With HSE06, we obtain for an As dangling bond (backed by one As, one Ga and one In) with added H near the interface of Al2O3 on As-terminated In0.5Ga0.5As(001) (0.9 Å into the In0.5Ga0.5As from interface 1, the upper As-terminated (001) face of In0.5Ga0.5As against Al2O3) (remark: one site in one model; the carrier is trapped on other atoms nearby; a lower structure may be missing; not checked against measurements) a binding energy (positive if bound) relative to interstitial H 9.1 Å into the In0.5Ga0.5As (Fermi level at the VBM of In0.5Ga0.5As) of 1.19 eV.